DFT results

WNiSrBaO6 (space group F-43m) was studied in r2SCAN+U, where its cell volume per atom equals 12.8 Å³ per atom.